Compound & Symmetry & Case & Theory & Cell spin magnetic moment [μ_B] & Maximum local spin moment [μ_B] \\
\hline
SrAgVO4 & P21/m & neutral Ag vacancy, 28-atom cell & r2SCAN & 0.997 & 0.197 \\
B3 magnesium selenide & - & Mn-on-Mg substitution (Mn_Mg), site fraction 1/27 & r2SCAN & 5 & 4.468 \\